DD-RSH-CAM gives Li substituting for Hg in BaBr2HgO2Pb (Cm) (substitution level 1/4) a calculated largest Eg near the Fermi energy of 2.804 eV, a calculated highest occupied to lowest unoccupied eigenvalue gap of 1.361 eV, a total magnetic moment per cell of 1 μ_B and a maximum local spin moment of 0.682 μ_B.
DFT (r2SCAN) gives an ultrathin sheet of ReS3SeW (Cm) (3 layers thick) a calculated energy gap of 0.00 eV.
DFT (PBEsol) gives the neutral O self-interstitial in nickel sulfate (Cmcm) (48 atoms/cell) (remark: not the ground state) a total magnetic moment per cell of 16 μ_B and a maximum local spin moment of 1.621 μ_B.
mBEEF gives a (010) slab of indium sulfide (Fddd) (film 10.7 angstroms in thickness) a calculated energy gap of 1.46 eV. Experiment gives bulk In2S3 (I41/amd) a band gap of 2.1 eV.
DFT (r2SCAN) predicts that Fe3NbZn3Zr5 (Cmm2) has an average nearest-neighbor distance around Zr (CN = 12) of 2.951 Å.
DFT (r2SCAN) predicts that N substituting for O in BaKO6Ta2 (I4/mmm) (substitution level 1/18) has a lattice parameter a of 5.723 Å, a length of lattice vector c of 8.085 Å, an average of the 2 shortest interatomic distances from the doping site of 1.958 Å and a ΔV_atom/V_atom of 0.231 %.
DFT (r2SCAN) predicts that a (010) slab of GaMoO3 (C2/c) (film 9.1 angstroms in thickness) (remark: not the ground state; doubtful: the cell's symmetry or starting geometry may have kept it from a lower structure) has an ionization potential (IP) of 5.07 eV.
DFT (r2SCAN) predicts that Se substituting for Te in As2MgPd7Te2 (I4/mmm) (substitution level 1/4) has a lattice parameter a of 3.920 Å, a length of lattice vector c of 29.33 Å, an average of the 5 shortest interatomic distances from the doping site of 2.743 Å and a ΔV_atom/V_atom of -1.262 %.
DFT (r2SCAN) predicts that neutral Pt on the Co site (next to 6 Co and 6 Ni) in Co2Ni3Pt (C2/m) (relative to the pure elements, supercell of 36 atoms) (remark: doubtful: it includes the strain energy of another functional's geometry) has a formation enthalpy of -0.22 eV.
PET-OMat-S (machine-learned potential) predicts that AlAs5Ga3In2P (R3) has a compression modulus of 58 GPa.
r2SCAN+rVV10 gives the (100) surface of YGe (Pnma) (11.8 Å film) a near-Fermi-level density of states (DOS, window half-width ≈ 0.2 eV) of 0.637 states/eV per atom.
DFT (r2SCAN) predicts that a (11-20) slab of CuS2Y (P3m1) (film 5.8 angstroms in thickness) has an electron affinity (EA) of 3.08 eV.
hybrid DFT (HSE06) gives the neutral Al vacancy (8-fold site) in Al3Cu2Ir2Ru3 (P-1) (relative to the pure elements, supercell of 30 atoms) (remark: doubtful: it includes the strain energy of another functional's geometry) a formation enthalpy of 5.06 eV.
MS-PBEl gives the (10-10) surface of ZrNi3Ge2 (P63/mmc) (10.3 Å film) an electron work function of 4.52 eV.
hybrid DFT (HSE06) predicts that the neutral N interstitial in Ga12TiY3 (P4/mmm) (32 atoms/cell) has a near-Fermi-level density of states (DOS, window half-width ≈ 0.4 eV) of 0.346 states/eV per atom.
r2SCAN+D3(BJ) gives Te substituting for S (site 6 of 7) in Mo3S7SeTi (Pm) (substitution level 1/28) a lattice parameter a of 5.614 Å, a lattice parameter b of 3.220 Å, a length of lattice vector c of 12.47 Å, an average of the 3 shortest interatomic distances from the doping site of 2.731 Å and a ΔV_atom/V_atom of 2.079 %.
PBEsol+DMFT predicts that a (110) slab of Ni2PtRh (P4mm) (film 5.7 angstroms in thickness) has a largest local d moment surviving at long times in the paramagnet of 0.451 μ_B, a largest instantaneous d-shell moment m_inst of 1.300 μ_B and a mass enhancement m*/m of 1.798.
r2SCAN+SOC gives a neutral V-on-Ru antisite (14-fold site) in V2MoRu3 (P4/mmm) (24-atom cell, from the pure elements) a formation enthalpy of -0.65 eV.
DFT (PBEsol) gives a (001) slab of C4NbTa4 (I4/m) (film 4.4 angstroms in thickness) a surface energy σ of 2.28 J/m2.
vdW-DF2 gives CdK2S4Sn (I-4) (remark: doubtful: it includes the strain energy of another functional's geometry) a heat of formation of -0.99 eV per atom.
PET-OMat-S (machine-learned potential) gives Sc6As4SeS (C2) a cell volume per atom of 20.2 Å³/atom.
MACE-MPA-0 (machine-learned potential) predicts that RhAsS (P213) has a cell volume per atom of 16.8 Å³/atom.
PET-OMAD-S (machine-learned potential) predicts that In2Mg (Cm) has a cell volume per atom of 23.8 Å³/atom.
DFT (PBEsol) predicts that Mo2O6V (P42/mnm) has a total magnetic moment per atom of 0.11 μ_B/atom.
DFT (PBEsol) predicts that a (110) slab of CoFeMnTi (F-43m) (film 8.1 angstroms in thickness) (remark: doubtful) has a near-Fermi-level density of states (DOS, window half-width ≈ 0.2 eV) of 1.043 states/eV per atom, a DOS spin polarization near EF of 29.21 % and a maximum local spin moment of 3.033 μ_B.
mBEEF predicts that a (100) slab of IrLa3 (Pnma) (film 11.0 angstroms in thickness) (remark: doubtful: it includes the strain energy of another functional's geometry) has a surface energy σ of 0.90 J/m2.
DFT (r2SCAN) gives a (010) slab of Ca2O4V (Pbam) (film 4.6 angstroms in thickness) a maximum local spin moment of 0.872 μ_B.
AM05 gives Mn substituting for Fe in iron trigallide (P42/mnm) (substitution level 1/8) a total magnetic moment per cell of 1 μ_B and a maximum local spin moment of 0.746 μ_B.
hybrid DFT (HSE06) predicts that calcium orthostannate (Pbam) has a calculated energy gap of 4.55 eV. Experiment gives it a band gap of 5.05 eV.
DFT (PBEsol) gives Ba4Ge3N8Si (P-4) a cell volume per atom of 15.2 Å³/atom.
DFT (PBEsol) predicts that a (110) slab of AlLa2Si (P21/m) (film 10.0 angstroms in thickness) has an electron work function of 2.82 eV.
DFT (r2SCAN) gives Sb substituting for Mg (site 1 of 2) in magnesium pyrosulfate (P-1) (with 16.7% antimony) a calculated largest Eg near the Fermi energy of 2.769 eV and a calculated highest occupied to lowest unoccupied eigenvalue gap of 1.702 eV.